DFT results

| Formula | Symmetry | Case | Functional | Result |
|---|---|---|---|---|
| AlCuTeSe | P2221, no. 17 | carriers: electrons | PBEsol, with the gap widened to HSE06's | high-frequency dielectric constant with the band gap corrected to the HSE06 value 7.4; static dielectric constant ε0 with a scissor correction to the HSE06 gap 9.3 |
| TiSCl | Pmmn | - | r2SCAN+rVV10 | net magnetic moment μ 0.00 μB per atom |
| Cr2Zr | I41/amd, no. 141 | (111) facet | r2SCAN | specific surface energy 2.06 J/m2 |
| YbCaSi | F-43m, no. 216 | - | r2SCAN+rVV10 | modulus of rigidity (G) 28 GPa; elastic modulus 69 GPa |
| CdCs2GeTe4 | Fddd, no. 70 | - | r2SCAN+rVV10 | bulk modulus K 13 GPa |
| AlZn | I41md, no. 109 | - | r2SCAN | intermediate-to-maximum principal plasma frequency ratio 1; flat-surface solar absorptance 20 %; T_vis (daylight, 10 nm thick film) 7 %; localised surface plasmon Q factor (−ε1/ε2) for 633 nm light 0.33; optical reflectance for 633 nm light 71 %; 633 nm reflectivity contrast between light polarizations 13 points |
| manganese germanium nitride | I-42d, no. 122 | - | HSE06 | computed smallest valence-to-conduction band separation at the same k-point 3.15 eV |
| TaMg6O8 | Cmme, no. 67 | - | r2SCAN | formation enthalpy -2.91 eV/atom |
| Ru3Os6Ga3Al3GeSi8 | P-1 | - | r2SCAN | computed smallest valence-to-conduction band separation at the same k-point 0.41 eV |
| La4O5Te | P-3m1, no. 164 | - | r2SCAN | modulus of rigidity (G) 42.1 GPa; elastic modulus 111 GPa |
| L12 Ni3Pd | Pm-3m | - | r2SCAN | bulk modulus K 190 GPa |
| ordered In0.25Al0.75P | Pmn21, no. 31 | (010) facet | r2SCAN | valence band maximum below the vacuum level 5.75 eV |
| Ga2NiCo | Fm-3m, no. 225 | - | r2SCAN+rVV10 | formation enthalpy -0.30 eV/atom |
| Pd2Ba3 | P-3m1, no. 164 | - | r2SCAN, from the optical spectrum | plasma frequency of the Drude term 2.27 eV |
| Au2AgK2 | Imm2, no. 44 | - | r2SCAN+rVV10 | spectral bandwidth of optical hyperbolicity 1.22 eV; C* value in CIELAB colour space 2; L* value 75; CIELAB a* -2; yellowness (b*) 0.0; lowest principal plasma energy 2.72 eV |
| Sn4Lu2O7 | P21, no. 4 | - | r2SCAN | modulus of rigidity (G) 26 GPa; elastic modulus 61 GPa |